Computed values

Within r2SCAN meta-GGA, tetragonal lanthanum copper mercury silicide (LaCu2HgSi) (space group I4mm) is found to have an energy of formation of -0.40 eV/atom. rhombohedral HgGa4P4Te (space group R3m) was studied in SCAN (remark: doubtful: it includes the strain energy of another functional's geometry), where its energy of formation equals -0.30 eV/atom. cubic silver barium iridium hydride (AgBaIrH6) (space group F-43m) was studied in PBEsol+D3(BJ)-ATM, where its energy of formation equals -0.33 eV/atom. Within HSE06 hybrid DFT, trigonal Rh-Ag-Cu-Al compound RhAg2CuAl4 (space group P3m1) is found to have an energy of formation of -0.36 eV/atom. Within DFT-LDA, monoclinic GeHfN2O (space group Cm) (remark: doubtful: it includes the strain energy of another functional's geometry) is found to have an energy of formation of -1.40 eV/atom. Zn2ScPd2 (space group C2/m) was studied in HSE06 hybrid DFT, where its energy of formation equals -0.76 eV/atom. tetragonal Ca2La4In2SO (space group I4/mmm) was studied in MACE-MPA-0 (machine-learned potential), where its energy of formation equals -1.21 eV/atom. Within PET-OMat-S (machine-learned potential), tetragonal Ni-Au compound NiAu2 (space group I4/mmm) is found to have an energy of formation of 0.04 eV/atom. monoclinic cadmium magnesium telluride (CdMg2Te3) (space group Cc) was studied in PET-OMat-S (machine-learned potential), where its energy of formation equals -0.74 eV/atom. Be2Ta (space group P6/mmm) was studied in PET-MAD-S 1.6 (machine-learned potential), where its energy of formation equals -0.26 eV/atom. monoclinic ordered W0.5Mo0.5Ni (space group Pm) was studied in AM05 (remark: doubtful: it includes the strain energy of another functional's geometry), where its energy of formation equals -0.03 eV/atom. cubic Li-Ta-Ir-In compound LiTaIrIn (space group F-43m) was studied in DFT (PBEsol), where its energy of formation equals -0.41 eV/atom.